Q: What does DFT-r2SCAN give for Mg₃PdGa₃(100) surface (C2/m, monoclinic) (top layer Mg, then Ga)?
A: The E_vac − E_F is 3.97 eV.

Task: estimate the DFT-r2SCAN result for Ta₃Zn₂N(111) surface (P4₁32, cubic) (top layer Zn, then Ta₃N).
Answer: E_vac − E_F 3.99 eV